Calculated properties

With r²SCAN, we obtain for hexagonal elemental silicon (P6<sub>3</sub>/mmc) (hexagonal-diamond structure, in tension along [2-1-10], other stresses relaxed) an elastic strain energy per atom under a tensile strain of 15% of 195.3 meV/atom, an elastic strain energy per atom under a tensile strain of 17.5% of 252.3 meV/atom, an elastic strain energy per atom under a tensile strain of 20% of 312.4 meV/atom, an elastic strain energy per atom under a tensile strain of 22.5% of 374.0 meV/atom, an elastic strain energy per atom under a tensile strain of 25% of 435.6 meV/atom and an elastic strain energy per atom under a tensile strain of 25.6% of 450.5 meV/atom.

Calculations on a beryllium-on-titanium substitution in rhombohedral ordered PbZr<sub>0.5</sub>Ti<sub>0.5</sub>O<sub>3</sub> (R3m) with DD-RSH-CAM yield a d<sub>min</sub>(Be–O), q = 0 of 1.55 Å, a beryllium displacement from the lattice site in the 0 charge state of 0.95 Å, a d<sub>min</sub>(Be–O), q = -2 of 1.57 Å and a beryllium displacement from the lattice site in the -2 charge state of 0.90 Å.

Calculations on the third intermediate in the aqueous oxidation of the Si-H bond of SiH2(NH2)-H (a cluster model of hydrogen-rich nitride or polysilazane) by HO2⁻ (3 further explicit waters, etchant at 1 mol/L, multistep oxidation; at this point: adduct) with ωB97M-V/SMD//B3LYP-D4 yield a Si–H(leaving group) Wiberg bond index of 0.75, an IAO net charge q(Si) of the central atom of 1.04 e and an IAO charge on the leaving H of -0.28 e.

Calculations on the aqueous oxidation of the Si-C bond of Si(OH)<sub>2</sub>F-CH<sub>3</sub> (a cluster model of a low-k organosilicate) by HO<sub>2</sub>⁻ (3 further explicit waters, etchant at 1 mol/L, multistep oxidation) with LC-ωPBE-D3(BJ)/SMD//B3LYP-D4 (remark: this method missed its lab check) yield an activation free energy at 25 °C (largest rise from the reactants or any earlier minimum) of 158.0 kJ mol⁻¹ and a base-10 logarithm of the per-bond Eyring rate in s⁻¹ at 25 °C and an etchant concentration of 1 mol L⁻¹ of -14.9.

With RPBE//rev-vdW-DF2, we obtain for Si<sub>3</sub>H<sub>8</sub>* → SiH<sub>3</sub>SiH<sub>2</sub>* + SiH<sub>3</sub>* on acac-precovered (1.9 nm⁻²) Ni/Si-terminated NiSi(111) (1.54 nm² cell, acac: acetylacetonate) (remark: not checked against measurements; an adsorbed state may be short-lived) a surface reaction energy ΔE, each adsorbate in its own cell of -0.93 eV.

Calculations on gaseous MnEt(CO)5⁺ (doublet, cation of: pentacarbonyl(ethyl)manganese) with ωB97X-D3(BJ) yield a center-to-ligand d<sub>min</sub>(Mn–C) of 1.878 Å, a longest center-to-ligand Mn–C distance of 2.158 Å, a min ∠C-Mn-C of 74 degrees and a max. bond angle C-Mn-C of 179 degrees.

With r2SCAN+rVV10, we obtain for one Ir atom on substrate-free graphene with a hexagonal six-atom vacancy whose 6 undercoordinated edge atoms are exchanged for O (at the transition state for passing through) a normal distance to the central plane of the 2D layer of 1.91 Å, a net Bader charge of Ir of 0.25 e, a Hirshfeld spin moment of Ir of 2.12 Bohr magnetons, a shortest Ir-C distance of 1.92 Å and a sheet distortion energy (E<sub>dist</sub>) of 2.29 eV.

Calculations on randomly placed Ir atoms on Cu sites in tetragonal copper dialuminide (I4/mcm) (2.9 per 100 lattice sites, or 9% of the Cu sites) with GGA-PBEsol yield a ρ<sub>calc</sub> of 4.88 g/cc and a relative volume difference from the pristine crystal with the same number of sites (uncertain by 0.5 percentage points or more) of 0.7 %.

Calculations on interstitial platinum in 4H-carborundum (4H polytype, charge +1, spin 1/2, about C1 symmetry, nucleus: C with 3 Si at 1.79 to 2.17 Å and 1 Pt at 1.93 Å, with the most spin) with HSE yield a ¹³C hyperfine A-tensor eigenvalue closest to zero of 32.9 MHz, a principal ¹³C hyperfine coupling constant of intermediate magnitude of 35.2 MHz, a largest-magnitude principal value of the ¹³C hyperfine tensor of 173 MHz and a core spin-polarisation contribution to the ¹³C Fermi contact term of -53.5 MHz.

Calculations on the band of the O-H stretch of weakly hydrogen-bonded OH bonded to Si (the higher in wavenumber of 2 such; 2 modes per cell) at the reacting site before the step O-H* + InMe3 → O-InMe2* + CH4 on α-cristobalite SiO2(101) with 4.9 single silanols per nm² (1.6 nm² cell) with GGA-PBEsol yield a d<sub>avg</sub> of the bonds involved in the stretching mode of 0.979 Å.

With LAK ΔSCF on r2SCAN geometries, we obtain for an O atom (neighbours Ga at 1.84 Å (which has 3 O), Ga at 2.11 Å (4 O), Ga at 2.16 Å (6 O), Ga at 2.19 Å (5 O); 2.23 Å from the defect) at an O vacancy holding one H (charge -1; as H on metal; the missing O was bonded to 1 In and 3 Ga; nearest metals Ga at 1.8 Å, Ga at 2.0 Å, In at 2.5 Å, Ga at 2.5 Å and Ga at 3.1 Å) in amorphous 1:4:1 indium-gallium-zinc oxide (remark: not checked against measurements; a learned potential made the glass; metals trap two of the electrons, and in HSE06 such forms are almost never as stable as charge +1; without the cell's charged background, about 0.2 eV higher per unit of positive charge) an O 1s core-level shift (CLS) from the mean O binding energy in the pristine film of -0.59 eV.

Calculations on an H atom (of a hydroxyl; nearest O at 0.968 and 2.25 Å; its O has Ga at 1.88 Å (which has 5 O), In at 2.59 Å (6 O)) at interstitial H (charge +1; as a hydroxyl; nearest metals Ga at 2.4 Å, Zn at 2.6 Å, In at 3.0 Å, Ga at 3.1 Å and Zn at 3.3 Å) in amorphous In-Ga-Zn oxide (In:Ga:Zn = 1:3:2) with HSE06 on r2SCAN geometries (remark: such values missed their lab check, which had only other elements; a learned potential made the glass) yield a ²H quadrupole coupling constant C_Q of 0.295 MHz and a quadrupolar asymmetry parameter η<sub>Q</sub> of 0.09.